Simulation summary

Calculations on a Ta-for-Ti substitution (Ta_Ti) (site 1 of 3) in Ti₅Rh₃ in P4/mmm (1 in 20) with MACE-MPA-0 (machine-learned potential) yield a substitution energy of 0.94 eV.
Calculations on Na substituting for Mg in K2MgC2O6 in R-3m (1 in 4) with r2SCAN yield a substitution energy of 3.58 eV.
With r2SCAN, we obtain for an Ag-for-Pt substitution (Ag_Pt) (next to 12 Pt) in Ru₂Pt₃ in R3̄m (1 in 21) a substitution energy of 0.23 eV.
Calculations on a Rh-for-Nb substitution (Rh_Nb) in ferroelectric lithium metaniobate (1 in 8) with PBEsol yield a substitution energy of 8.44 eV.
With OFR2, we obtain for a Lu-for-Sn substitution (Lu_Sn) in kesterite-type copper zinc tin sulphide (1 in 4) (remark: doubtful: it includes the strain energy of another functional's geometry) a substitution energy of -2.94 eV.
Calculations on an In-for-Ge substitution (In_Ge) (site 2 of 2) in Zn₃Ga₂Ge₃N₈ in Cmm2 (1 in 6) with r2SCAN+SOC yield a substitution energy of 1.27 eV.
Calculations on a Sr-for-Mn substitution (Sr_Mn) in caesium manganese chloride (CsMnCl₃) in Pm3̄m (1 in 8) with PBEsol yield a substitution energy of -3.86 eV.
Calculations on a Na-for-In substitution (Na_In) in indium monoantimonide (InSb) (1 in 16) with PBEsol (remark: doubtful) yield a substitution energy of 1.02 eV.
With HSE06+D3(BJ), we obtain for a P-for-As substitution (P_As) (site 1 of 3) in ScAs₃S₆ in P2₁/m (1 in 12) (remark: doubtful: it includes the strain energy of another functional's geometry) a substitution energy of 0.10 eV.
Calculations on a Na-for-Mg substitution (Na_Mg) in MgMoN₂ in P6₃/mmc (1 in 8) with MACE-MPA-0 (machine-learned potential) yield a substitution energy of 1.76 eV.
With LDA, we obtain for a Si-for-As substitution (Si_As) (site 2 of 2) in ordered AlAs₀.₈Sb₀.₂ in Cm (1 in 12) (remark: doubtful: it includes the strain energy of another functional's geometry) a substitution energy of 1.98 eV.
Calculations on an I-for-S substitution (I_S) (next to 2 Cu and 2 Pt) in Pt₂CuS₄ in P1̄ (1 in 24) with HSE06 (remark: doubtful: it includes the strain energy of another functional's geometry) yield a substitution energy of 1.15 eV.
Calculations on a Mg-for-Sn substitution (Mg_Sn) (site 1 of 2) in stannic sulfide (SnS₂) in R3̄m (1 in 12) with LDA (remark: doubtful: it relaxed to a cell whose proportions differ from the given one's by over 8%) yield a substitution energy of 0.60 eV.
With HSE06, we obtain for a Ti-for-In substitution (Ti_In) in MgAg₂InF₇ in Imma (1 in 4) (remark: doubtful: it includes the strain energy of another functional's geometry) a substitution energy of -3.96 eV.
Calculations on a Cd-for-Pd substitution (Cd_Pd) (8-fold site) in Pd₄CuIn₃ in P4/mmm (1 in 16) with r2SCAN yield a substitution energy of 1.75 eV.
With PET-OMat-S (machine-learned potential), we obtain for a W-for-vanadium substitution (W_V) in Hf₂Nb₂VC₅ in R3m (1 in 4) a substitution energy of 0.63 eV.